{"formula": "KLi2VS4", "sg": "Ama2, orthorhombic", "xc": "r²SCAN+rVV10", "energy above hull [meV/atom]": 19, "cohesive energy [eV/atom]": 3.97, "density [g/cm³]": 2.01}
{"formula": "Pu2AsS", "sg": "R-3m, rhombohedral", "xc": "DFT-r2SCAN", "plasma frequency [eV]": 0.99, "rms Fermi velocity [×10⁵ m/s]": 0.76, "resistivity times mean free path [×10⁻¹⁶ Ω m²]": 39.5, "lowest plasma frequency [eV]": 0.16, "highest plasma frequency [eV]": 1.21, "resistivity times mean free path along best axis [×10⁻¹⁶ Ω m²]": 26.6}